Calculated properties

When the reaction H(surface) + HCl(g) → Cl(surface) + H2(g) on H-terminated Si(100)-(2×1), one H per dimer atom, after substituting Cl for 5.1 H per nm² (1.18 nm² cell) is calculated with rev-vdW-DF2//r2SCAN+rVV10 (remark: r2SCAN+rVV10 missed its lab check on metals), the ΔE<sub>r</sub> averaged over coverage from 0 to this value is -0.82 eV and the mean reaction energy between 3.4 nm⁻² and this coverage is -0.79 eV.

When a Zn atom (neighbours O at 1.89, 1.94, 1.95 and 1.96 Å; nearest metal Ga at 3.06 Å; 3.94 Å from the defect) at an O vacancy holding one H (charge 0; as H on metal; the missing O was bonded to 3 Ga; nearest metals Ga at 1.7 Å, Ga at 1.9 Å, Ga at 2.1 Å, Zn at 2.6 Å and Zn at 3.4 Å) in amorphous Ga-Zn oxide (Ga:Zn = 1:2) is calculated with LAK on r2SCAN geometries (remark: a learned potential made the glass; it may ionize in a larger cell; this form is never the stable one in HSE06), the local s spin magnetization inside the PAW sphere is 0.002 electrons, the on-site p spin magnetisation within the PAW radius is 0.002 electrons and the l = 2 spin population in the atom's PAW augmentation sphere is 0.002 electrons.

We ran scalar-relativistic r2SCAN on an isolated neutral S–In atom pair (lowest electronic state found, spin-unrestricted) and found that its number of excess majority-spin electrons at a distance of 0.7 Å is 1, its number of excess majority-spin electrons at a distance of 0.8 Å is 1, its number of excess majority-spin electrons at a distance of 0.9 Å is 1, its number of excess majority-spin electrons at a distance of 1 Å is 1, its number of excess majority-spin electrons at a distance of 1.1 Å is 1 and its number of excess majority-spin electrons at a distance of 1.2 Å is 1.

We ran rev-vdW-DF2 on the reaction Al(iPr-amd)(C2H5)2* → Al(C2H5)2* + iPr-amd* on Al/Co-terminated CoAl(110) (iPr-amd: N,N'-diisopropylacetamidinate) and found that its Al–N distance in the transition state, breaking bond is 2.78 Å, its absolute value of the transition-state imaginary frequency, frozen slab is 59 cm-1, its Bader charge on the adsorbate in the transition state (net) is -0.25 e and its ΔZPE‡ (forward) is -0.01 eV.

We ran scalar-relativistic Hartree-Fock on an isolated neutral Na–Pb atom pair (lowest electronic state found, relative to the separate atoms) (remark: not checked against measurements) and found that its interaction potential at an internuclear distance of 0.6 Å is 773.9 eV, its interaction potential at an internuclear distance of 0.7 Å is 462.5 eV and its interaction potential at an internuclear distance of 0.8 Å is 291.9 eV.

We ran r2SCAN on an In atom (bonded to 4 O and 1 H; to 4 O without the defect; 2.10 Å from the defect) at an O vacancy holding two H (charge 0; as two H on metals; the missing O was bonded to 4 In; nearest metals In at 2.0 Å, In at 2.1 Å, In at 2.9 Å, In at 3.2 Å and In at 3.6 Å) in am-In<sub>2</sub>O<sub>3</sub> (remark: such values missed their lab check, which had only other elements; a learned potential made the glass; the structure isn't a minimum in HSE06) and found that its indium-115 quadrupolar coupling C_Q is -131 MHz and its η<sub>Q</sub> is 0.28.

We ran r2SCAN-D4/SMD//B3LYP-D4 with no outer waters and a literature proton hydration energy on the aqueous half-reaction [Cu(CH3O3S)(H2O)5]⁺ + e⁻ ⇌ [Cu(CH3O3S)(H2O)3] + 2 H2O (ligand, in any protonation state: methanesulfonate) (remark: the same calculation in ωB97M-V/SMD missed its lab check; the method's mean absolute error on like measurements is 0.26 V) and found that its standard reduction potential on the SHE scale is 0.19 V.

When hydrolysis of the Si–Si bond in the SiGe cluster model Si(GeH<sub>3</sub>)(SiH<sub>3</sub>)(OH)-SiH<sub>3</sub> in aqueous solution (3 further explicit waters, in pure water, direct path with no adduct) is calculated with LC-ωPBE-D3(BJ)/SMD//B3LYP-D4 (remark: this method missed its lab check; the change with temperature is unreliable), the log10 k (Eyring, per bond, k in s⁻¹, 80 °C, pure water) is -6.7 and the log10 k (Eyring, per bond, k in s⁻¹, 160 °C, pure water) is -4.6.

When an isolated neutral K–Mn atom pair (lowest electronic state found, relative to the separate atoms) is calculated with scalar-relativistic CCSD(T) (remark: not checked against measurements), the interaction potential at an internuclear distance of 0.2 Å is 9065.8 eV, the interaction potential at an internuclear distance of 0.25 Å is 5673.1 eV, the interaction potential at an internuclear distance of 0.3 Å is 3706.1 eV, the interaction potential at an internuclear distance of 0.35 Å is 2493.7 eV, the interaction potential at an internuclear distance of 0.4 Å is 1733.0 eV and the interaction potential at an internuclear distance of 0.45 Å is 1248.2 eV.

When an O atom (in C2F3O2; bonded to C) of reacted CF3COOH (split into C2F3O2 (on Si) and H (on O)) on dried amorphous SiO2, with strained, exposed Si and 1.4 free OH per nm² (coverage 0.69 per nm²) is calculated with HSE06 ΔSCF on r2SCAN+rVV10 geometries (remark: not checked against measurements; one small patch, and a learned potential made the glass; the surface is metastable, as it has a lower form; other products may be lower), the ΔBE(O 1s) vs. O bonded to C in CF<sub>3</sub>COOH(g) is -0.61 eV.

When thermal ALD of Ru on Ru(0001) from Ru(Me-amd)2(CO)2, then O3, then H2 (doses: 10 Pa for 2 s then 100 Pa for 10 s then 100 Pa for 10 s, with 5 s purges, Me-amd: N,N'-dimethylacetamidinate) is calculated with a mean-field microkinetic model on RPBE//rev-vdW-DF2 (worse than guessing on published processes) (remark: this model missed its lab check; the model has no sink for the precursor's carbon, so any that stays limits growth; etching; that may be false, as this functional puts deposition too far uphill; etching may be this functional's error), the net Ru gain per ALD cycle at a substrate temperature of 400 °C is -1.1 atoms/nm².

We ran ωB97X-D3(BJ) on the first-order saddle point along the gas-phase silylation pathway from BCl<sub>3</sub> + Si<sub>2</sub>H<sub>6</sub> to BCl<sub>2</sub>SiH<sub>3</sub> + SiH<sub>3</sub>Cl (singlet path) and found that its B-Cl distance (breaking bond) is 1.87 Å, its B-Cl Mayer bond order (breaking bond) is 1.00, its d(Si–Si) of the breaking bond is 2.77 Å, its MBO(Si–Si) for the bond being broken is 0.33, its forming B–Si bond length is 2.15 Å and its MBO(B···Si) for the bond being formed is 0.68.